Computed values

A (010) film of AgOF (about 10 Å thick (on the ordered crystal's own axes)) was studied in r2SCAN meta-GGA (remark: doubtful: the cell's symmetry or starting geometry may have kept it from a lower structure), where its electron affinity equals 5.4 eV.
The Ir_Fe defect in L12 PtFe3 (1 of 24 replaced) was studied in HSE12s, where its net spin moment of the cell equals 76.83 μB and its largest spin moment on one atom equals 3.510 μB.